{"formula": "lanthanum gallium antimonide La4GaSb", "sg": "C2/c, monoclinic", "case": "(100) facet, film 4.1 angstroms in thickness", "xc": "PBEsol", "surface energy γ [J/m²]": 1.05}
{"formula": "CaRhN", "sg": "P4/mmm", "case": "(110) surface, 10.1 Å film", "xc": "PET-MAD-S 1.6 (machine-learned potential)", "surface energy γ [J/m²]": 0.81}
{"formula": "Zr-Ag-Al compound Zr2AgAl2", "sg": "P4/mbm, tetragonal", "case": "(100) facet, film 9.9 angstroms in thickness", "xc": "vdW-DF3-opt2", "remark": "doubtful: it includes the strain energy of another functional's geometry", "surface energy γ [J/m²]": 1.98}
{"formula": "Ta-Nb-Mo compound TaNb2Mo3", "sg": "P4/mmm, tetragonal", "case": "(101) facet, film 9.1 angstroms in thickness", "xc": "r2SCAN+SOC", "remark": "doubtful: it includes the strain energy of another functional's geometry", "surface energy γ [J/m²]": 3.15}
{"formula": "AlB2-type CrB2(11-20)", "sg": "P6/mmm, hexagonal", "case": "film 7.4 angstroms in thickness", "xc": "r2SCAN+rVV10", "remark": "doubtful: it includes the strain energy of another functional's geometry", "surface energy γ [J/m²]": 3.32}
{"formula": "Sc2Zn2Al", "sg": "P4/mbm", "case": "(100) surface, 13.4 Å film", "xc": "PET-OMAD-S (machine-learned potential)", "surface energy γ [J/m²]": 1.46}
{"formula": "YZrN2", "sg": "P4/mmm", "case": "(110) surface, 4.7 Å film", "xc": "HSE06", "remark": "doubtful: it includes the strain energy of another functional's geometry", "surface energy γ [J/m²]": 1.29}
{"formula": "lanthanum copper selenide La6CuSe5", "sg": "C2/m, monoclinic", "case": "(010) facet, film 12.7 angstroms in thickness", "xc": "PBEsol", "surface energy γ [J/m²]": 0.98}
{"formula": "indium aluminum phosphide In2AlP3", "sg": "Cmc2_1, orthorhombic", "case": "(110) facet, film 8.0 angstroms in thickness", "xc": "HSE06", "surface energy γ [J/m²]": 0.66}
{"formula": "IrBiSe", "sg": "P21/c", "case": "(010) surface, 9.5 Å film", "xc": "PET-MAD-S 1.6 (machine-learned potential)", "surface energy γ [J/m²]": 0.98}
{"formula": "PbSnS2", "sg": "C2/m", "case": "(010) surface, 10.3 Å film", "xc": "PBEsol", "surface energy γ [J/m²]": 0.46}
{"formula": "Sc-Au-Ag compound Sc6Au5Ag", "sg": "Cmmm, orthorhombic", "case": "(010) facet, film 14.3 angstroms in thickness", "xc": "r2SCAN+SOC", "remark": "doubtful: it includes the strain energy of another functional's geometry", "surface energy γ [J/m²]": 1.22}
{"formula": "indium tin telluride In4SnTe5", "sg": "I4/mmm, tetragonal", "case": "(100) facet, film 8.8 angstroms in thickness", "xc": "PET-OMAD-S (machine-learned potential)", "surface energy γ [J/m²]": 0.32}
{"formula": "TaPt4", "sg": "I4/m", "case": "(101) surface, 13.3 Å film", "xc": "PET-MAD-S 1.6 (machine-learned potential)", "surface energy γ [J/m²]": 2.40}
{"formula": "lanthanum bismuth selenide La6BiSe5", "sg": "C2/m, monoclinic", "case": "(010) facet, film 19.5 angstroms in thickness", "xc": "PET-OMAD-S (machine-learned potential)", "surface energy γ [J/m²]": 0.72}
{"formula": "lanthanum tin oxide La2SnO", "sg": "P4/nmm, tetragonal", "case": "(100) facet, film 9.4 angstroms in thickness", "xc": "r2SCAN+D3(BJ)", "surface energy γ [J/m²]": 1.14}
{"formula": "WAlO4", "sg": "C2/m", "case": "(110) surface, 4.8 Å film", "xc": "PBEsol", "surface energy γ [J/m²]": 1.41}
{"formula": "Ag-Al compound AgAl", "sg": "P6_3/m, hexagonal", "case": "(0001) facet, film 9.4 angstroms in thickness", "xc": "LDA", "remark": "doubtful: it includes the strain energy of another functional's geometry", "surface energy γ [J/m²]": 0.91}
{"formula": "Co-Pd compound Co3Pd", "sg": "I4/mmm, tetragonal", "case": "(100) facet, film 5.4 angstroms in thickness", "xc": "r2SCAN+rVV10", "surface energy γ [J/m²]": 2.52}
{"formula": "cadmium zinc sulfide CdZnS2", "sg": "I-42d, tetragonal", "case": "(110) facet, film 4.0 angstroms in thickness", "xc": "HSE06", "surface energy γ [J/m²]": 0.34}
{"formula": "SnGeO4(001)", "sg": "C2/m, monoclinic", "case": "film 22.3 angstroms in thickness", "xc": "LDA", "remark": "doubtful: it includes the strain energy of another functional's geometry", "surface energy γ [J/m²]": 0.74}
{"formula": "Pb2SnSeTe2(11-20)", "sg": "P3m1, trigonal", "case": "film 6.7 angstroms in thickness", "xc": "PBEsol", "surface energy γ [J/m²]": 0.45}
{"formula": "rubidium copper tantalum selenide Rb2CuTaSe4", "sg": "Fddd, orthorhombic", "case": "(010) facet, film 17.3 angstroms in thickness", "xc": "HSE06", "surface energy γ [J/m²]": 0.21}
{"formula": "MgAgInSe3", "sg": "Cm", "case": "(010) surface, 4.2 Å film", "xc": "HSE06", "surface energy γ [J/m²]": 0.28}